non-crystalline In–Ga–Zn oxide with [In]:[Ga]:[Zn] = 3:1:1, Zn atom (bonded to 5 O; to 4 O without the defect; 3.70 Å from the defect) at an O vacancy holding one H (charge -1; as H on metal; the missing O was bonded to 3 In and 1 Ga; nearest metals Ga at 1.6 Å, In at 1.8 Å, In at 2.3 Å, In at 2.7 Å and In at 3.4 Å) by DFT (r2SCAN) (remark: not checked against measurements; a learned potential made the glass; metals trap two of the electrons, and in HSE06 such forms are almost never as stable as charge +1; without the cell's charged background, about 0.2 eV higher per unit of positive charge; with the core hole its sign may differ) → initial-state Zn 1s binding-energy shift (relative to its element's mean in the defect-free film) -0.39 eV, initial-state Zn 1s binding-energy shift (relative to the same atom without the defect) -0.27 eV
SiH$_3$N(CH$_3$)$_2$* → SiH$_2$N(CH$_3$)$_2$* + H* on F-precovered, Si-terminated Mo$_3$Si(110) (14.8 F/nm²), 1.35 nm² cell by harmonic transition-state theory on rev-vdW-DF2 (remark: this method missed its lab check on clean surfaces' barriers; the surface itself rearranges; counts from the reactant's rearranged layer; the top may be too high, as its layer is in a higher form than the reactant's; may include a further rebuilding of the surface; any barrier to entering the layer is left out; the saddle is mainly another motion than the bond's breaking; may be too fast, as any rise to the separated fragments isn't counted) → log10 of the reaction probability per collision from the gas (300 °C, if the layer doesn't block it) -8.1
amorphous InGaZnO4 with 6.9 OH per nm², band of the O-H stretch of OH bonded to Ga (one mode per cell) at the reacting site before the step O-H* + O-ZnEt* → (O)2Zn* + C2H6 (earlier: ZnEt2 binds at O-H and loses Et as C2H6), 1.2 nm² cell by DFT-PBEsol (remark: such values missed their lab check in r2SCAN+rVV10; one small patch, and a learned potential made the glass) → harmonic wavenumber 3716 cm-1
Al(CH$_3$)$_3$* dissociation to Al(CH$_3$)$_2$* and CH$_3$* on the Al-terminated Al$_3$Ta(110) surface at a precoverage of 8.6 Cl nm⁻², 1.4 nm² cell by harmonic transition-state theory on RPBE//rev-vdW-DF2 (remark: the layer has a lower arrangement that the search missed; the surface itself rearranges; counts from the reactant's rearranged layer; the top may be too high, as its layer is in a higher form than the reactant's; may include a further rebuilding of the surface; any barrier to entering the layer is left out; only an estimate, as no saddle converged) → log10 of the reaction probability per collision from the gas (300 °C, if the layer doesn't block it) -17.0
hydroxylated α-phase Al$_2$O$_3$(0001) at 15.3 bridging OH per nm², reaction O-H* + AlH3(NMe3) → O-AlH2(NMe3)* + H2 (first ligand exchange), 1.37 nm² cell by RPBE//r²SCAN+rVV10 (remark: not checked against measurements) → adsorption energy before reaction (negative if bound) -0.22 eV, reaction energy (from the separated reactants to the separated products) -0.45 eV, reaction energy (from the separated reactants to the separated products, at the best site found) -0.70 eV, reaction energy (from the separated reactants to the adsorbed products, before desorption) -0.42 eV, desorption energy of the gaseous product -0.03 eV
bixbyite diindium trioxide, N–H complex (N$_{\mathrm{O}}$–H$_{\mathrm{i}}$), net spin 0 μB at charge +2 and 1 μB at charge +1, in a metastable form at charge +2 by hybrid DFT (HSE06) (remark: one charge is never the lowest (negative U); a lower electronic state was found; one vibration describes it poorly; the host also self-traps holes; from an extrapolated curve; such barriers missed their lab check, and real ones can be far lower) → Marcus capture barrier (hole capture at charge +1) 0.22 eV
amorphous GaZnO_x (Ga/Zn = 5/1), Ga atom (with a share of the trapped electrons; neighbours O at 1.90, 1.90 and 1.96 Å; nearest metal Ga at 2.64 Å; 1.52 Å from the defect) at an O vacancy (charge 0; the missing O was bonded to 3 Ga; nearest metals Ga at 1.5 Å, Ga at 1.8 Å, Ga at 2.4 Å, Zn at 3.2 Å and Ga at 3.5 Å) by HSE06 ΔSCF on r²SCAN geometries (remark: not checked against measurements; a learned potential made the glass) → core-level Ga 2p binding-energy shift (relative to its element's mean in the defect-free film) -0.29 eV
monoclinic ZrO2 (P21/c), C on O's site next to Nb on Zr's site, charge -2, spin 1/2, on the O site with 4 Zr at a mean 2.21 Å, about C1 symmetry, nucleus: Zr with 7 O at 2.06 to 2.27 Å, 3.46 Å from the atom with the most spin by hybrid DFT (HSE06) (remark: hardly checked against measurements for such a metal; the isotropic part is numerically unsure by about 3 MHz; the isotropic part lacks core polarization) → principal ⁹¹Zr hyperfine value (smallest in size) -5.12 MHz, principal ⁹¹Zr hyperfine value (middle in size) -5.69 MHz, principal ⁹¹Zr hyperfine value (largest in size) -6.06 MHz
monoclinic HfO2 (P21/c), In on Hf's site next to Lu on Hf's site, net spin 1 μB at charge -1 and 0 μB at charge -2, in a metastable form at charge -2 by DFT (r2SCAN) (remark: one charge is never the lowest (negative U); the pair isn't bound at some charges; such values missed their lab check) → effective phonon energy (charge -1, along the -1/-2 configuration coordinate) 18 meV, relaxation energy (charge -2, from the geometry of charge -1) 0.73 eV, Huang Rhys factor (charge -2, from the geometry of charge -1) 19, effective phonon energy (charge -2, along the -1/-2 configuration coordinate) 29 meV, emission width at 0 K (electron capture at charge -1) 0.49 eV
Ti$_3$AlC–monoclinic HfO$_2$–Ti$_3$AlC junction with all three layers (001)-oriented, Ti atom (bonded to 1 H at 1.81 Å, 1 C at 2.16 Å and 3 Al at 2.67 to 2.83 Å; bonded to the added H; in the electrode's outer plane) at H on O's site (1.6 Å into the monoclinic HfO2(001) from the electrode's outer plane) in a stack by PBEsol ΔSCF on r²SCAN geometries (remark: atoms' shifts narrowly missed their lab check; one small model of the interface; the stack's own moments are left out) → core-level Ti 2p binding-energy shift (relative to the same atom without the defect) -0.21 eV, initial-state part of the Ti 2p shift (relative to the same atom without the defect) -0.25 eV, final-state (screening) part of the Ti 2p shift (relative to the same atom without the defect) 0.04 eV
gas-phase ligand-exchange reaction Mo(CH$_2$CHCH$_2$)$_4$ + BH$_3$ → MoH(CH$_2$CHCH$_2$)$_3$ + BH$_2$CH$_2$CHCH$_2$ by transition-state theory with Eckart tunneling on PW6B95-D3(BJ)//ωB97X-D3(BJ) (remark: not checked against measurements; the pair may be trapped as a complex) → log10 of the rate constant in cm³ molecule⁻¹ s⁻¹ (100 °C, high-pressure limit) -19.8, log10 of the rate constant in cm³ molecule⁻¹ s⁻¹ (200 °C, high-pressure limit) -18.4, log10 of the rate constant in cm³ molecule⁻¹ s⁻¹ (300 °C, high-pressure limit) -17.4, log10 of the rate constant in cm³ molecule⁻¹ s⁻¹ (400 °C, high-pressure limit) -16.7
reaction Ru(dmbd)(CO)3(g) + 5/4 CH3OH(g) → Ru(s) + 5/4 dmbd(g) + 3/2 CO2(g) + 5/4 HCHO(g), dmbd: 2,3-dimethylbutadiene by rev-vdW-DF2 (remark: this method missed its lab check, putting depositions too far uphill) → electronic reaction energy 0.48 eV, reaction free energy with each gas at 1 bar (200 °C) -0.68 eV, reaction free energy with each gas at 1 bar (300 °C) -0.90 eV, reaction free energy with each gas at 1 bar (400 °C) -1.11 eV
decomposition of adsorbed Rh(CH$_2$CHCH$_2$)(CO)$_2$ to adsorbed Rh(CO)$_2$ and adsorbed CH$_2$CHCH$_2$ on Rh(211) with 11.2 preadsorbed H atoms per nm², 1.07 nm² cell by rev-vdW-DF2 → Rh-C distance in the transition state (breaking bond) 2.33 Å, magnitude of the transition state's imaginary frequency (rigid slab) 111 cm-1, net Bader charge on the adsorbate in the transition state -0.13 e, zero-point correction to the forward barrier 0.00 eV
surface reaction SiHCl(ads) → SiCl(ads) + H(ads) on Co/Si-terminated CoSi(100) with 13.7 Si adatoms per nm², 1.17 nm² cell by r²SCAN+rVV10//rev-vdW-DF2 (remark: not checked against measurements; the surface itself rearranges; the slab's lower magnetic state isn't used) → reaction energy (each species adsorbed separately) -0.69 eV
vitreous La$_2$Si$_2$O$_7$, one triplet O2 molecule, at one cell's bottleneck, in a ring of 3 La, 2 Si and 5 O atoms, centred 1.63 Å from the nearest atom of the undisturbed glass, closest contact O to O 2.34 Å by transition-state theory on r²SCAN+rVV10 (remark: not checked against measurements; a learned potential made the glass; bonds of the glass change; the search can miss sites where the gas takes an electron or reacts; one of the path's saddles is unconfirmed, so the barrier may be too low; a lower path may be missing; uncertain by an order of magnitude or more; a real film may be far more permeable) → log10 of the permeability in mol/(m s Pa) (that cell's, dilute gas, 25 °C) -50.3, log10 of the permeability in mol/(m s Pa) (that cell's, dilute gas, 200 °C) -37.4, log10 of the permeability in mol/(m s Pa) (that cell's, dilute gas, 400 °C) -30.8, log10 of the permeability in mol/(m s Pa) (that cell's, dilute gas, 900 °C) -24.1
β-phase Si$_3$N$_4$(0001) with Si–H at 6.0 per nm² and NH at 6.0 per nm², recoil ejection of SiH from the surface, kick along the outward normal to the group SiH as a whole, which has 3 Si-N bonds to the surface and whose Si lies 1.16 Å below the highest atom, 1.50 nm² cell at 0 K, one trajectory after a recoil of 19.9 eV, the departing fragment being the kicked atoms with any ligands that hung on them, less any that have broken away by r²SCAN molecular dynamics (remark: may be off, as the trajectory didn't conserve energy well) → kinetic energy of the departing fragment along the normal (at 225.44 fs) 0.11 eV, kinetic energy of the departing fragment along the normal (at 270.78 fs) 0.23 eV, kinetic energy of the departing fragment along the normal (at 409.26 fs) 0.03 eV